Q: What does PBEsol ΔSCF on r2SCAN+rVV10 geometries give for a C atom (in C2H5; bonded to 3 H and C) of reacted GaEt3 (split into C4H10Ga (on Al and Ni) and C2H5 (on Al and Ni)) on pristine NiAl(110) (coverage 1.08 × 10¹⁴ cm⁻²) (remark: not checked against measurements; other products may be lower)?
A: The core-level C 1s binding-energy shift (relative to C bonded to 3 H and C in gaseous GaEt3, after adding the adsorbate-free surface's work function) is -0.89 eV.

Task: estimate the r2SCAN ΔSCF on r2SCAN+rVV10 geometries result for a C atom (in a molecule with no bond to the surface; bonded to 3 H and Ga; C-Ga 1.96 Å) of intact adsorbed GaMe3 on amorphous SiO₂ with a surface OH density of 4.1 nm⁻² (coverage 0.69 × 10¹⁴ cm⁻²) (remark: not checked against measurements; one small patch, and a learned potential made the glass; the surface is metastable, as it has a lower form).
Answer: core-level C 1s binding-energy shift (relative to C bonded to 3 H and Ga in gaseous GaMe3) -0.81 eV, initial-state part of the C 1s shift (relative to C bonded to 3 H and Ga in gaseous GaMe3) -0.14 eV and final-state (screening) part of the C 1s shift (relative to C bonded to 3 H and Ga in gaseous GaMe3) -0.67 eV

Q: What does HSE06 ΔSCF give for a C atom (bonded to 4 Si at 1.87 to 1.92 Å; 0.7 Å into the 4H-SiC from the interface at the C face (000-1) of 4H-SiC) in a stack of SiO₂ on the polar planes of SiC (4H polytype, model 4) (remark: atoms' shifts narrowly missed their lab check; one small model of the interface)?
A: The core-level C 1s binding-energy shift (relative to the mean line inside the 4H-SiC) is 0.41 eV.

Q: What does r2SCAN ΔSCF on r2SCAN+rVV10 geometries give for a C atom (bonded to O and Co; one of 6 alike) of intact adsorbed dicobalt hexacarbonyl tert-butylacetylene on Ir(111), with a quarter layer of O in fcc hollows (2×2) (coverage 0.98 per nm²) (remark: not checked against measurements; at best metastable, as a reacted form is lower)?
A: The core-level C 1s binding-energy shift (relative to C bonded to O and Co in gaseous CCTBA, after adding the adsorbate-free surface's work function) is -1.14 eV, the initial-state part of the C 1s shift (relative to C bonded to O and Co in gaseous CCTBA, after adding the adsorbate-free surface's work function) is 0.99 eV and the final-state (screening) part of the C 1s shift (relative to C bonded to O and Co in gaseous CCTBA, after adding the adsorbate-free surface's work function) is -2.13 eV.

Q: What does RPBE ΔSCF on r2SCAN+rVV10 geometries give for a C atom (in CH3In; bonded to 3 H and In) of reacted InMe3 (split into CH3In (on Ru) and 2 × CH3 (on Ru)) on bare Ru(0001) surface (coverage 0.99 × 10¹⁴ cm⁻²) (remark: not checked against measurements; other products may be lower; the hole is probably overscreened in this small cell; a charge-transfer final state, so the main line may lie higher)?
A: The core-level C 1s binding-energy shift (relative to C bonded to 3 H and In in gaseous InMe3, after adding the adsorbate-free surface's work function) is -0.66 eV.

Q: What does r2SCAN ΔSCF give for C on Si's site next to interstitial H in diamond cubic Si (space group Fd-3m) (charge -1, atom: C with 1 H at 1.14 Å and 3 Si at 1.95 to 1.96 Å, part of the defect) (remark: such values missed their lab check; one k-point can split like atoms by about 0.3 eV)?
A: The core-level C 1s binding-energy shift (relative to C on Si's site at charge 0) is -1.12 eV, the initial-state part of the C 1s shift (relative to C on Si's site at charge 0) is -1.26 eV and the final-state (screening) part of the C 1s shift (relative to C on Si's site at charge 0) is 0.14 eV.

Task: estimate the HSE06 ΔSCF on r2SCAN+rVV10 geometries result for a C atom (in C2H6Al; bonded to 3 H and Al) of reacted AlMe3 (split into C2H6Al (on Al and O) and CH3 (on Al)) on bare amorphous Al2O3 (coverage 0.90 per nm²) (remark: not checked against measurements; one small patch, and a learned potential made the glass; other products may be lower).
Answer: core-level C 1s binding-energy shift (relative to C bonded to 3 H and Al in gaseous AlMe3) 0.33 eV

Task: estimate the r2SCAN ΔSCF result for C on Si's site next to N on C's site in 4H-SiC (space group P63mc) (4H polytype, charge +1, on the Si site with 4 C at 1.88 to 1.89 Å and the C site with 4 Si at 1.88 to 1.90 Å, atom: C with 3 C at 1.53 Å, part of the defect) (remark: such values missed their lab check; less sure, as charge may have moved towards the hole).
Answer: core-level C 1s binding-energy shift (relative to the mean over C's sites in the perfect crystal) 3.79 eV and final-state (screening) part of the C 1s shift (relative to the mean over C's sites in the perfect crystal) -0.62 eV

Q: What does RPBE ΔSCF on r2SCAN+rVV10 geometries give for a C atom (bonded to 3 H and C; one of 2 alike) of intact adsorbed AlMe2(OiPr) on bare Rh(111) surface (coverage 1.01 × 10¹⁴ cm⁻²) (remark: not checked against measurements; partly dissociated, with a bond stretched by over 18%; at best metastable, as a reacted form is lower)?
A: The core-level C 1s binding-energy shift (relative to C bonded to 3 H and C in gaseous AlMe2(OiPr), after adding the adsorbate-free surface's work function) is -0.95 eV.

Q: What does PBEsol ΔSCF on r2SCAN+rVV10 geometries give for a C atom (in C3H10NSi; bonded to 3 H and Si; one of 3 alike) of reacted SiMe3(NHSiMe3) (split into C3H9Si (on O) and C3H10NSi (on Hf)) on bare monoclinic HfO2(-111) (coverage 0.76 per nm²) (remark: not checked against measurements; other products may be lower)?
A: The core-level C 1s binding-energy shift (relative to C bonded to 3 H and Si in gaseous SiMe3(NHSiMe3)) is -0.50 eV.

Q: What does RPBE ΔSCF on r2SCAN+rVV10 geometries give for a C atom (bonded to 3 H and C) of intact adsorbed EtSH on clean CoSi₂(111) surface with Si–Co–Si trilayer termination (coverage 0.91 × 10¹⁴ cm⁻²) (remark: not checked against measurements; the hole is probably overscreened in this small cell; a charge-transfer final state, so the main line may lie higher)?
A: The core-level C 1s binding-energy shift (relative to C bonded to 3 H and C in gaseous EtSH, after adding the adsorbate-free surface's work function) is -0.35 eV.

Task: estimate the HSE06 ΔSCF on r2SCAN+rVV10 geometries result for a C atom (bonded to 2 H, O and C) of intact adsorbed EtOH on pristine AlN(101̄0) (coverage 1.08 × 10¹⁴ cm⁻²) (remark: not checked against measurements; at best metastable, as a reacted form is lower).
Answer: core-level C 1s binding-energy shift (relative to C bonded to 2 H, O and C in gaseous EtOH) 0.06 eV

Q: What does PBEsol ΔSCF on r2SCAN+rVV10 geometries give for a C atom (in C2H2; bonded to H and C, and to 3 Mo of the surface; one of 2 alike) of reacted C2H4 (split into C2H2 (on Mo) and 2 × H (on Mo)) on bare Mo(110) surface (coverage 0.89 × 10¹⁴ cm⁻²) (remark: not checked against measurements; other products may be lower)?
A: The core-level C 1s binding-energy shift (relative to C bonded to 2 H and C in gaseous C2H4, after adding the adsorbate-free surface's work function) is -2.31 eV.

Task: estimate the RPBE ΔSCF on r2SCAN+rVV10 geometries result for a C atom (in CH3Zn; bonded to 3 H and Zn) of reacted ZnMe2 (split into CH3Zn (on Cu) and CH3 (on Cu)) on bare Cu(111) surface (coverage 1.14 × 10¹⁴ cm⁻²) (remark: not checked against measurements; other products may be lower; the hole is probably overscreened in this small cell).
Answer: core-level C 1s binding-energy shift (relative to C bonded to 3 H and Zn in gaseous ZnMe2, after adding the adsorbate-free surface's work function) -1.70 eV

Task: estimate the r2SCAN ΔSCF on r2SCAN+rVV10 geometries result for a C atom (bonded to 3 H and C; one of 8 alike) of intact adsorbed Ti(OiPr)4 on β-Si₃N₄(0001) (6.0 NH₂/nm², 6.0 NH/nm²) (coverage 0.67 × 10¹⁴ cm⁻²) (remark: not checked against measurements).
Answer: core-level C 1s binding-energy shift (relative to C bonded to 3 H and C in gaseous Ti(OiPr)4) -1.22 eV, initial-state part of the C 1s shift (relative to C bonded to 3 H and C in gaseous Ti(OiPr)4) -0.55 eV and final-state (screening) part of the C 1s shift (relative to C bonded to 3 H and C in gaseous Ti(OiPr)4) -0.67 eV

Q: What does HSE06 ΔSCF on r2SCAN+rVV10 geometries give for a C atom (in C6H15InN; bonded to 2 H and 2 C) of reacted (3-dimethylaminopropyl)dimethylindium (split into C6H15InN (on O) and CH3 (on In)) on clean amorphous InGaZnO₄ (coverage 0.86 × 10¹⁴ cm⁻²) (remark: not checked against measurements; one small patch, and a learned potential made the glass; other products may be lower)?
A: The core-level C 1s binding-energy shift (relative to C bonded to 2 H and 2 C in gaseous InMe2(dmp)) is 0.50 eV.

Task: estimate the r2SCAN ΔSCF on r2SCAN+rVV10 geometries result for a C atom (in CH3; bonded to 3 H, and to Zn of the surface) of reacted InMe3 (split into C2H6In (on O) and CH3 (on Zn)) on hydroxylated wurtzite ZnO(0001) (5.6 bridging OH/nm²) (coverage 0.92 × 10¹⁴ cm⁻²) (remark: not checked against measurements; the slab has an unscreened polarization field; other products may be lower).
Answer: core-level C 1s binding-energy shift (relative to C bonded to 3 H and In in gaseous InMe3) -3.22 eV, initial-state part of the C 1s shift (relative to C bonded to 3 H and In in gaseous InMe3) -1.80 eV and final-state (screening) part of the C 1s shift (relative to C bonded to 3 H and In in gaseous InMe3) -1.42 eV

Q: What does PBEsol ΔSCF on r2SCAN+rVV10 geometries give for a C atom (bonded to H and 2 C, and to Ru and Al of the surface; one of 2 alike) of intact adsorbed (benzene)(1,3-cyclohexadiene)ruthenium on pristine RuAl(110) (coverage 1.00 × 10¹⁴ cm⁻²) (remark: not checked against measurements; partly dissociated, with a bond stretched by over 18%; at best metastable, as a reacted form is lower)?
A: The core-level C 1s binding-energy shift (relative to C bonded to H, 2 C and Ru in gaseous Ru(C6H6)(chd), 1.41, 1.42 and 2.24 Å from its heavy neighbours, after adding the adsorbate-free surface's work function) is -1.08 eV.

Task: estimate the PBEsol ΔSCF on r2SCAN+rVV10 geometries result for a C atom (bonded to 3 H and C) of intact adsorbed EtOH on pristine TiN(100) (coverage 0.86 × 10¹⁴ cm⁻²) (remark: not checked against measurements; the hole is probably overscreened in this small cell).
Answer: core-level C 1s binding-energy shift (relative to C bonded to 3 H and C in gaseous EtOH, after adding the adsorbate-free surface's work function) -1.58 eV